First-principles data

Task: estimate the B2GP-PLYP-D3(BJ)//ωB97X-D3(BJ) result for gaseous CoOI2 (name: diiodooxocobalt) (remark: not checked against measurements; a ground state's spin is unsure).
Answer: AIE (cation rearranges) 8.68 eV and electron affinity (adiabatic) 4.55 eV

Task: estimate the HSE06 ΔSCF on r2SCAN geometries result for Si on In's site next to interstitial O in bixbyite In2O3 [Ia-3] (charge -1, on the In site with 6 O at 2.13 to 2.23 Å, atom: O with 3 In at 2.07 to 2.10 Å and 1 O at 2.68 Å, 3.1 Å from the defect) (remark: such values missed their lab check).
Answer: O 1s BE shift vs. pristine crystal -1.10 eV